Simulation summary

Calculations on a vacancy of N in wurtzite GaN in P63mc (charge 0, spin 1/2, about Cs symmetry, nucleus: Ga with 3 N at 1.95 to 1.96 Å, with the most spin) with DD-PBE0 on HSE06 geometries (remark: the isotropic part lacks core polarization) yield an isotropic ⁶⁹Ga hyperfine coupling a of 752 MHz and an axial ⁶⁹Ga hyperfine coupling b (A∥ = a + 2b) of 31.8 MHz.

Calculations on interstitial O in InGaZnO4 in P2/m (Ga and Zn ordered in rows, charge -1, spin 1/2, about Cs symmetry, nucleus: Ga with 5 O at 1.90 to 1.94 Å, 1.92 Å from the atom with the most spin) with r²SCAN on HSE06 geometries (remark: this charge is never the stable one; the state is in doubt; the isotropic part lacks core polarization; in a test radical the isotropic part was over 25% off the all-electron value) yield an isotropic ⁶⁹Ga hyperfine coupling a of -52.2 MHz and an axial ⁶⁹Ga hyperfine coupling b (A∥ = a + 2b) of 1.43 MHz.

Calculations on O_i–O_i in monoclinic gallium oxide (charge -1, spin 1/2, about Ci symmetry, nucleus: Ga with 4 O at 1.84 to 1.88 Å, 2.48 Å from the atom with the most spin, mean of 2 alike) with DD-PBE0 on HSE06 geometries (remark: this charge is never the stable one; the isotropic part lacks core polarization) yield an isotropic ⁶⁹Ga hyperfine coupling a of -10.0 MHz and an axial ⁶⁹Ga hyperfine coupling b (A∥ = a + 2b) of 0.87 MHz.